Calculated properties

SmMgIn(11-20) surface [No. 189] was studied in DFT (r2SCAN), where its surface energy equals 1.10 J/m2.